Rb4Au4Se2TeS (space group #44), at 2 GPa by HSE06 hybrid DFT => theoretical band gap 2.55 eV
Mo2SSeTe2 (space group #6) by rVV10 => theoretical band gap 0.00 eV
Pt4Zn (space group I4/m) by r2SCAN meta-GGA => average volume per atom 15.0 Å³/atom
Rh4Co (space group #12) by r2SCAN meta-GGA (remark: doubtful) => average volume per atom 13.3 Å³/atom
Ga2NSb (space group Pmc21), -2.4% uniaxial strain along [100] by PET-OMat-S (machine-learned potential) => strain energy Es 1.666 meV/atom, uniaxial stress (+ tensile, − compressive) -1.151 GPa
LiMoOsAl (space group F-43m), -2.4% biaxial strain in the (001) plane by DFT-LDA => electronic DOS in a window of about ±0.2 eV centered on the Fermi energy 0.130 states/eV per atom, strain energy Es 13.20 meV/atom, average in-plane normal stress (+ tensile, − compressive) -6.386 GPa
TaWSi2 (space group #38) by DFT (PBEsol) => formation energy from the elements -0.27 eV per atom
BaSrAuBi (space group #216) by r2SCAN+rVV10 => average volume per atom 33.4 Å³/atom